formula  space group  case  functional  calculated energy gap [eV]
tetragonal Lu2 O5 Pb2  P4/mmm  cell parameters taken from Ba2Lu2O5  WC  0.5
monoclinic Ag4 Ge2 Hg1 O7  Cc  -  GW (G₀W₀@r²SCAN)  0.7
SnGeSi2O8  Pm  -  DD-r²SCANH  5.6
cubic Cr1 Hf2 Pd1  Fm-3m  -  DFT-PBEsol  0.0